First-principles data

With LAK on r²SCAN geometries, we obtain for an In atom (neighbours O at 2.06, 2.09, 2.13, 2.15 and 2.18 Å; nearest metal Ga at 2.88 Å; 4.7 Å from the defect) at an O vacancy holding one H (charge 0; as H on metal; the missing O was bonded to 2 In and 1 Ga; nearest metals In at 1.9 Å, In at 2.0 Å, Ga at 2.7 Å, In at 3.4 Å and In at 3.6 Å) in a-InGaO (In:Ga = 2:1) (remark: a learned potential made the glass; it may ionize in a larger cell; this form is never the stable one in HSE06) a net s spin on the atom (in its PAW sphere) of 0.004 electrons, a net p spin on the atom (in its PAW sphere) of 0.000 electrons and a net d spin on the atom (in its PAW sphere) of 0.001 electrons.
Calculations on an In atom (neighbours O at 2.05, 2.10, 2.15, 2.18 and 2.26 Å; nearest metal Zn at 3.06 Å; 5.45 Å from the defect) at an O vacancy (charge +1; the missing O was bonded to 3 Zn; nearest metals Zn at 1.9 Å, Zn at 1.9 Å, Zn at 2.5 Å, Zn at 3.0 Å and Zn at 3.0 Å) in a-InGaZnO (In:Ga:Zn = 1:1:4) with r2SCAN (remark: a learned potential made the glass; it may ionize in a larger cell; this form is never the stable one in HSE06) yield a net s spin on the atom (in its PAW sphere) of 0.005 electrons, a net p spin on the atom (in its PAW sphere) of 0.002 electrons and a net d spin on the atom (in its PAW sphere) of 0.000 electrons.
With r2SCAN, we obtain for an In atom (neighbours O at 2.08, 2.14, 2.21 and 2.29 Å; nearest metal Zn at 2.81 Å; 1.78 Å from the defect) with the most spin in its sphere at an O vacancy (charge +1; the missing O was bonded to 1 In, 1 Ga and 1 Zn; nearest metals In at 1.8 Å, Ga at 2.2 Å, Zn at 2.2 Å, Zn at 2.8 Å and Ga at 3.0 Å) in a-InGaZnO4 model prepared by cooling at 3 K/ps (remark: a learned potential made the glass; it may ionize in a larger cell; this form is never the stable one in HSE06) a net s spin on the atom (in its PAW sphere) of 0.095 electrons, a net p spin on the atom (in its PAW sphere) of 0.040 electrons and a net d spin on the atom (in its PAW sphere) of 0.007 electrons.
With r2SCAN, we obtain for an In atom (neighbours O at 2.15, 2.15, 2.20, 2.21, 2.28 and 2.32 Å; nearest metal Zn at 3.11 Å; 3.64 Å from the defect) at interstitial H (charge 0; as H on metal; nearest metals Zn at 1.7 Å, In at 2.1 Å, Zn at 2.4 Å, Zn at 2.9 Å and In at 3.0 Å) in a-InZnO (In:Zn = 1:1) (remark: a learned potential made the glass; the structure isn't a minimum in HSE06; this form is never the stable one in HSE06) a net s spin on the atom (in its PAW sphere) of -0.001 electrons, a net p spin on the atom (in its PAW sphere) of -0.001 electrons and a net d spin on the atom (in its PAW sphere) of 0.000 electrons.
Calculations on an In atom (neighbours O at 2.08, 2.11, 2.16, 2.18 and 2.23 Å; nearest metal In at 3.30 Å; 2.34 Å from the defect) at an O vacancy (charge +1; the missing O was bonded to 4 In; nearest metals In at 2.2 Å, In at 2.3 Å, In at 2.4 Å, In at 2.5 Å and In at 3.2 Å) in a-InGaZnO (In:Ga:Zn = 4:2:3) with r2SCAN (remark: a learned potential made the glass; it may ionize in a larger cell; this form is never the stable one in HSE06) yield a net s spin on the atom (in its PAW sphere) of 0.015 electrons, a net p spin on the atom (in its PAW sphere) of 0.006 electrons and a net d spin on the atom (in its PAW sphere) of 0.004 electrons.
Calculations on an O atom (neighbours Zn at 1.84 Å (which has 3 O), Zn at 1.97 Å (4 O), Zn at 1.98 Å (5 O); 3.31 Å from the defect) at an O vacancy (charge +1; the missing O was bonded to 2 In and 2 Zn; nearest metals Zn at 2.0 Å, In at 2.1 Å, In at 2.3 Å, Zn at 2.4 Å and In at 3.2 Å) in a-InGaZnO (In:Ga:Zn = 1:1:2) with HSE06 on r²SCAN geometries (remark: a learned potential made the glass; this form is never the stable one in HSE06) yield a net s spin on the atom (in its PAW sphere) of 0.003 electrons and a net p spin on the atom (in its PAW sphere) of 0.046 electrons.
With HSE06 on r²SCAN geometries, we obtain for an O atom (neighbours In at 2.11 Å (which has 5 O), In at 2.15 Å (5 O), In at 2.19 Å (6 O); 2.65 Å from the defect) at an O vacancy holding one H (charge 0; as H on metal; the missing O was bonded to 3 In and 1 Zn; nearest metals In at 1.9 Å, Ga at 1.9 Å, In at 2.5 Å, In at 3.0 Å and Zn at 3.0 Å) in a-InGaZnO (In:Ga:Zn = 4:1:1) (remark: a learned potential made the glass; the structure isn't a minimum in HSE06; it may ionize in a larger cell; this form is never the stable one in HSE06) a net s spin on the atom (in its PAW sphere) of 0.005 electrons and a net p spin on the atom (in its PAW sphere) of 0.070 electrons.
With HSE06 on r²SCAN geometries, we obtain for an O atom (neighbours Ga at 1.79 Å (which has 3 O), Zn at 1.91 Å (4 O), Zn at 2.07 Å (4 O); 1.72 Å from the defect) at an O vacancy holding one H (charge 0; as H on metal; the missing O was bonded to 2 Ga and 1 Zn; nearest metals Zn at 1.6 Å, Ga at 1.9 Å, Ga at 2.2 Å, Zn at 3.3 Å and Zn at 3.6 Å) in amorphous Ga-Zn oxide (Ga:Zn = 2:1) (remark: a learned potential made the glass; this form is never the stable one in HSE06) a net s spin on the atom (in its PAW sphere) of 0.004 electrons and a net p spin on the atom (in its PAW sphere) of 0.095 electrons.
Calculations on an O atom (neighbours Zn at 1.99 Å (which has 4 O), In at 2.16 Å (6 O), In at 2.19 Å (5 O), Ga at 2.21 Å (5 O); 3.92 Å from the defect) at an O vacancy holding one H (charge 0; as H on metal; the missing O was bonded to 3 In and 1 Zn; nearest metals In at 1.8 Å, Zn at 2.1 Å, In at 2.2 Å, In at 2.4 Å and Ga at 3.3 Å) in amorphous In-Ga-Zn oxide (In:Ga:Zn = 2:1:1) with r2SCAN (remark: a learned potential made the glass; it may ionize in a larger cell; this form is never the stable one in HSE06) yield a net s spin on the atom (in its PAW sphere) of 0.009 electrons and a net p spin on the atom (in its PAW sphere) of 0.081 electrons.
With r2SCAN, we obtain for an O atom (neighbours Ga at 1.84 Å (which has 4 O), Ga at 1.86 Å (3 O), Ga at 2.13 Å (5 O); 3.26 Å from the defect) at an O vacancy (charge +1; the missing O was bonded to 2 Ga; nearest metals Ga at 1.8 Å, Ga at 1.9 Å, Ga at 2.6 Å, Ga at 3.6 Å and Ga at 3.6 Å) in Ga2O3 (amorphous) (remark: a learned potential made the glass; the structure isn't a minimum in HSE06; this form is never the stable one in HSE06) a net s spin on the atom (in its PAW sphere) of 0.002 electrons and a net p spin on the atom (in its PAW sphere) of 0.036 electrons.
With r2SCAN, we obtain for an O atom (neighbours Ga at 2.00 Å (which has 5 O), Zn at 2.15 Å (5 O), In at 2.16 Å (4 O), In at 2.44 Å (6 O); 3.36 Å from the defect) at an O vacancy (charge +1; the missing O was bonded to 3 In and 1 Zn; nearest metals In at 2.0 Å, Zn at 2.1 Å, In at 2.2 Å, In at 2.6 Å and Zn at 3.6 Å) in a-InGaZnO (In:Ga:Zn = 2:1:2) (remark: a learned potential made the glass; this form is never the stable one in HSE06) a net s spin on the atom (in its PAW sphere) of 0.004 electrons and a net p spin on the atom (in its PAW sphere) of 0.044 electrons.
With LAK on r²SCAN geometries, we obtain for a Zn atom (neighbours O at 1.97, 2.02, 2.02 and 2.22 Å; H at 1.67 Å; nearest metal Zn at 2.86 Å; 1.67 Å from the defect) at interstitial H (charge 0; as H on metal; nearest metals Zn at 1.7 Å, Zn at 1.7 Å, Zn at 2.6 Å, Zn at 2.8 Å and Zn at 2.9 Å) in amorphous In-Zn oxide (In:Zn = 1:5) (remark: a learned potential made the glass; this form is never the stable one in HSE06) a net s spin on the atom (in its PAW sphere) of -0.009 electrons, a net p spin on the atom (in its PAW sphere) of 0.004 electrons and a net d spin on the atom (in its PAW sphere) of 0.083 electrons.
With HSE06 on r²SCAN geometries, we obtain for a Ga atom (neighbours O at 1.85, 1.88, 1.90 and 2.28 Å; nearest metal Ga at 2.91 Å; 4.4 Å from the defect) with the most spin in its sphere at an O vacancy holding one H (charge 0; as H on metal; the missing O was bonded to 3 Ga; nearest metals Ga at 1.8 Å, Ga at 1.9 Å, Ga at 2.3 Å, Ga at 2.9 Å and Ga at 3.3 Å) in a-GaZnO (Ga:Zn = 5:1) (remark: a learned potential made the glass; this form is never the stable one in HSE06) a net s spin on the atom (in its PAW sphere) of 0.089 electrons, a net p spin on the atom (in its PAW sphere) of 0.098 electrons and a net d spin on the atom (in its PAW sphere) of 0.015 electrons.
Calculations on an In atom (neighbours O at 2.06, 2.09, 2.10 and 2.18 Å; nearest metal In at 3.20 Å; 2.05 Å from the defect) at an O vacancy (charge +1; the missing O was bonded to 3 In; nearest metals In at 1.7 Å, In at 2.1 Å, In at 2.7 Å, In at 3.0 Å and In at 3.5 Å) in a-InGaZnO (In:Ga:Zn = 10:1:1) with HSE06 on r²SCAN geometries (remark: a learned potential made the glass; the structure isn't a minimum in HSE06; this form is never the stable one in HSE06) yield a net s spin on the atom (in its PAW sphere) of 0.015 electrons, a net p spin on the atom (in its PAW sphere) of 0.031 electrons and a net d spin on the atom (in its PAW sphere) of 0.013 electrons.
With LAK on r²SCAN geometries, we obtain for an O atom (neighbours Ga at 1.80 Å (which has 3 O), Zn at 1.98 Å (4 O), In at 2.13 Å (6 O); 2.23 Å from the defect) at an O vacancy (charge +1; the missing O was bonded to 2 In and 1 Ga; nearest metals Ga at 1.7 Å, In at 2.2 Å, In at 2.4 Å, Ga at 3.2 Å and Zn at 3.4 Å) in a-InGaZnO (In:Ga:Zn = 3:1:2) (remark: a learned potential made the glass; it may ionize in a larger cell; this form is never the stable one in HSE06) a net s spin on the atom (in its PAW sphere) of 0.005 electrons and a net p spin on the atom (in its PAW sphere) of 0.059 electrons.
With r2SCAN, we obtain for an In atom (neighbours O at 2.14, 2.15, 2.16, 2.18, 2.39 and 2.46 Å; H at 2.13 Å; nearest metal Zn at 2.99 Å; 2.13 Å from the defect) at interstitial H (charge 0; as H on metal; nearest metals Zn at 1.7 Å, Zn at 1.9 Å, In at 2.1 Å, In at 2.7 Å and Zn at 3.1 Å) in a-InZnO (In:Zn = 1:3) (remark: a learned potential made the glass; the structure isn't a minimum in HSE06; this form is never the stable one in HSE06) a net s spin on the atom (in its PAW sphere) of -0.004 electrons, a net p spin on the atom (in its PAW sphere) of 0.003 electrons and a net d spin on the atom (in its PAW sphere) of 0.008 electrons.
Calculations on a Ga atom (neighbours O at 1.90, 1.90, 1.97, 1.99 and 2.02 Å; nearest metal Ga at 2.88 Å; 5.86 Å from the defect) at an O vacancy holding one H (charge 0; as H on metal; the missing O was bonded to 3 Ga; nearest metals Ga at 1.7 Å, Ga at 1.9 Å, Ga at 2.2 Å, In at 3.1 Å and Ga at 3.4 Å) in amorphous In-Ga oxide (In:Ga = 1:5) with LAK on r²SCAN geometries (remark: a learned potential made the glass; this form is never the stable one in HSE06) yield a net s spin on the atom (in its PAW sphere) of 0.008 electrons, a net p spin on the atom (in its PAW sphere) of 0.007 electrons and a net d spin on the atom (in its PAW sphere) of 0.001 electrons.
With LAK on r²SCAN geometries, we obtain for an O atom (neighbours Zn at 1.98 Å (which has 4 O), Ga at 2.00 Å (3 O), Zn at 2.06 Å (4 O), Zn at 2.31 Å (4 O); 4.35 Å from the defect) at an O vacancy holding one H (charge 0; as H on metal; the missing O was bonded to 1 Ga and 3 Zn; nearest metals Zn at 1.7 Å, Zn at 1.9 Å, Zn at 2.3 Å, Ga at 2.7 Å and Zn at 3.3 Å) in a-GaZnO (Ga:Zn = 1:2) (remark: a learned potential made the glass; this form is never the stable one in HSE06) a net s spin on the atom (in its PAW sphere) of 0.016 electrons and a net p spin on the atom (in its PAW sphere) of 0.094 electrons.
Calculations on an O atom (neighbours Ga at 1.82 Å (which has 4 O), Ga at 1.98 Å (5 O), In at 2.11 Å (5 O); 2.43 Å from the defect) at an O vacancy (charge +1; the missing O was bonded to 1 In and 2 Ga; nearest metals Ga at 1.8 Å, Ga at 2.0 Å, In at 2.3 Å, In at 3.3 Å and Ga at 3.5 Å) in a-InGaO (In:Ga = 1:2) with r2SCAN (remark: a learned potential made the glass; it may ionize in a larger cell; this form is never the stable one in HSE06) yield a net s spin on the atom (in its PAW sphere) of 0.008 electrons and a net p spin on the atom (in its PAW sphere) of 0.040 electrons.
With HSE06 on r²SCAN geometries, we obtain for an O atom (neighbours Ga at 1.83 Å (which has 4 O), Ga at 1.86 Å (4 O); H at 2.22 Å; 2.22 Å from the defect) at interstitial H (charge 0; as H on metal; nearest metals Zn at 1.7 Å, Ga at 2.1 Å, Ga at 2.6 Å, Ga at 2.7 Å and Ga at 3.1 Å) in a-InGaZnO (In:Ga:Zn = 1:4:1) (remark: a learned potential made the glass; this form is never the stable one in HSE06) a net s spin on the atom (in its PAW sphere) of 0.004 electrons and a net p spin on the atom (in its PAW sphere) of 0.075 electrons.
With HSE06 on r²SCAN geometries, we obtain for an In atom (neighbours O at 2.07, 2.07, 2.16, 2.19 and 2.26 Å; nearest metal Ga at 3.02 Å; 2.3 Å from the defect) at an O vacancy (charge +1; the missing O was bonded to 1 In and 2 Ga; nearest metals Ga at 1.8 Å, In at 2.3 Å, Ga at 2.6 Å, Ga at 3.4 Å and Ga at 3.8 Å) in a-InGaZnO (In:Ga:Zn = 2:3:1) (remark: a learned potential made the glass; this form is never the stable one in HSE06) a net s spin on the atom (in its PAW sphere) of 0.014 electrons, a net p spin on the atom (in its PAW sphere) of 0.009 electrons and a net d spin on the atom (in its PAW sphere) of 0.003 electrons.
Calculations on an O atom (neighbours Zn at 2.05 Å (which has 5 O), In at 2.17 Å (4 O), In at 2.22 Å (4 O), In at 2.23 Å (5 O); 1.99 Å from the defect) at an O vacancy (charge +1; the missing O was bonded to 2 In and 1 Zn; nearest metals In at 1.6 Å, Zn at 2.1 Å, In at 2.5 Å, In at 2.6 Å and Zn at 2.7 Å) in a-InZnO (In:Zn = 5:1) with r2SCAN (remark: a learned potential made the glass; it may ionize in a larger cell; this form is never the stable one in HSE06) yield a net s spin on the atom (in its PAW sphere) of 0.010 electrons and a net p spin on the atom (in its PAW sphere) of 0.078 electrons.
Calculations on an O atom (neighbours Ga at 1.83 Å (which has 2 O), Ga at 1.87 Å (4 O), Ga at 1.90 Å (5 O); 2.84 Å from the defect) at an O vacancy holding one H (charge 0; as H on metal; the missing O was bonded to 2 In and 1 Ga; nearest metals Ga at 1.9 Å, In at 2.0 Å, In at 2.3 Å, Ga at 3.3 Å and Zn at 3.4 Å) in a-InGaZnO (In:Ga:Zn = 3:2:1) with r2SCAN (remark: a learned potential made the glass; it may ionize in a larger cell; this form is never the stable one in HSE06) yield a net s spin on the atom (in its PAW sphere) of 0.007 electrons and a net p spin on the atom (in its PAW sphere) of 0.061 electrons.
With HSE06 on r²SCAN geometries, we obtain for a Zn atom (neighbours O at 1.94, 1.98 and 2.05 Å; nearest metal Ga at 2.55 Å; 1.72 Å from the defect) at an O vacancy (charge +1; the missing O was bonded to 1 Ga and 2 Zn; nearest metals Ga at 1.6 Å, Zn at 1.7 Å, Zn at 2.6 Å, Ga at 3.0 Å and Zn at 3.7 Å) in a-InGaZnO (In:Ga:Zn = 1:3:6) (remark: a learned potential made the glass; this form is never the stable one in HSE06) a net s spin on the atom (in its PAW sphere) of 0.074 electrons, a net p spin on the atom (in its PAW sphere) of 0.074 electrons and a net d spin on the atom (in its PAW sphere) of 0.009 electrons.